* CsMnC₃N₃ (Fm-3m), [111] axis strained uniaxially by -2.25%: r2SCAN meta-GGA density of states within about 0.4 eV of the Fermi level 0.211 states/eV per atom, spin polarisation near the Fermi level -100 %, largest spin moment on one atom 1.488 μB
* Pd₁₂InSn₂ (I4/m), in the unit cell of Ag₁₂InSn₂: r2SCAN meta-GGA density of states within about 0.4 eV of the Fermi level 0.691 states/eV per atom